First-principles data

r2SCAN meta-GGA run on orthorhombic TaNbN₂ in Amm2, Nb_Ta⁰, +3% biaxial strain in the (112̄0) plane, 32-atom supercell finished: average DOS within approximately ±0.4 eV of the Fermi level = 0.161 states/eV per atom
LAK run on cubic Li₂AuGe in F4̄3m, Va_Li⁰ (next to 4 Au and 4 Li), 32 atoms/cell finished: average DOS within approximately ±0.4 eV of the Fermi level = 0.257 states/eV per atom
DFT (PBEsol) run on trigonal Ti₃Ta₃Al₂C₄ in P3m1 finished: average DOS within approximately ±0.4 eV of the Fermi level = 0.340 states/eV per atom
DFT (PBEsol) run on GaAlPSb in R3m, O substituting for P, 1 in 7 finished: average DOS within approximately ±0.4 eV of the Fermi level = 0.135 states/eV per atom
optB88-vdW run on orthorhombic TiWGe₂Si₂ in F222, vanadium substitutional on Ti, 25% V doping finished: average DOS within approximately ±0.4 eV of the Fermi level = 0.413 states/eV per atom
r2SCAN meta-GGA run on Ir2RhCo9 in P-62m finished: average DOS within approximately ±0.4 eV of the Fermi level = 0.884 states/eV per atom, degree of spin polarisation around EF = -54.16 %, largest local spin magnetic moment μ_spin = 1.970 μB
rSCAN run on orthorhombic AuGa in Pnma, Pt_Au, 25% Pt doping finished: average DOS within approximately ±0.4 eV of the Fermi level = 0.225 states/eV per atom
DFT (PBE) run on orthorhombic WIrO₄ in Cmmm finished: average DOS within approximately ±0.4 eV of the Fermi level = 0.301 states/eV per atom